Calculated properties

## C4HfSi2Ta (P3m1)
SevenNet-0 (machine-learned potential) results
bulk modulus: 218 GPa

## LaIrPt (Imma)
SevenNet-l3i5 (machine-learned potential) results
bulk modulus: 154 GPa

## Mg2SiGeBi4 (I-4)
AM05 results
bulk modulus: 36 GPa

## MoPt2W (Pmmm)
HISS results
bulk modulus: 335 GPa

## Ga4NbTa3 (Cm)
PET-MAD-S 1.6 (machine-learned potential) results
bulk modulus: 157 GPa

## MoNiTa2 (P4/mmm)
MACE-MPA-0 (machine-learned potential) results
bulk modulus: 184 GPa

## In3GaAlAs5 (Cm)
PET-OMat-S+D3(BJ) (machine-learned potential) results
bulk modulus: 59 GPa

## HNaSn (P2_1/m)
GGA-PBEsol results
bulk modulus: 21 GPa